{"formula": "a-InGaZnO₄ (low density, 4.75 g/cc)", "case": "O atom (neighbours Zn at 1.86 Å (which has 3 O), Ga at 1.93 Å (4 O), Ga at 1.98 Å (5 O); 3.73 Å from the defect) at an O vacancy (charge +2; the missing O was bonded to 2 In and 1 Zn; nearest metals In at 2.5 Å, Zn at 2.6 Å, In at 2.7 Å, Ga at 3.3 Å and Ga at 3.6 Å)", "xc": "HSE06 ΔSCF on r2SCAN geometries", "remark": "not checked against measurements; a learned potential made the glass; the structure isn't a minimum in HSE06; includes a lasting rearrangement of the glass; without the cell's charged background, about 0.2 eV higher per unit of positive charge", "O 1s chemical shift in binding energy, referenced to the average of all O sites in the defect-free film [eV]": 0.74}
{"formula": "a-SiO₂ with a surface fluorine concentration of 4.1 at./nm²", "case": "etch step (*O)2SiF2 + HF(g) + NH3(g) → (*O)SiF3 + *OH + NH3(g) (HF breaking the Si-O back bond, with NH3 as the proton's relay), fourfold-coordinated Si, initially 1.56/1.58 Å from its F neighbors and 1.60/1.61 Å from its O neighbors, 1.61 Å bond dissociates, 1.45 nm² simulation cell", "xc": "r2SCAN+rVV10", "remark": "one patch of a glass that a learned potential made; one site of one small amorphous model; the saddle covers only a later part of the step; the surface is metastable, as it has a lower form", "ΔZPE (separated reactants → TS) [eV]": 0.13}